Calculated properties

bare monoclinic-phase HfO<sub>2</sub> (001) substrate, F atom (bonded to W, and to Hf of the surface; F-W 1.96 Å, F-surface Hf 2.36 Å) of intact adsorbed WF6, coverage 0.95 per nm² / PBEsol ΔSCF on r2SCAN+rVV10 geometries (remark: not checked against measurements; the surface is metastable, as it has a lower form; at best metastable, as a reacted form is lower; a bond of the surface opens) / F 1s binding energy shift relative to F bonded to W in gas-phase WF<sub>6</sub> -1.70 eV
cubic Y2O3 [Ia-3], F on O's site next to Ge on Y's site, charge +2, on the Y site with 6 O at 2.25 to 2.33 Å, atom: F with 3 Y at 2.26 to 2.32 Å, 4 O at 2.77 to 2.91 Å and 1 Ge at 2.89 Å, part of the defect / PBEsol ΔSCF on r2SCAN geometries (remark: such values missed their lab check, which had only other elements) / F 1s XPS chemical shift vs. F on the O site (q = +1) -0.19 eV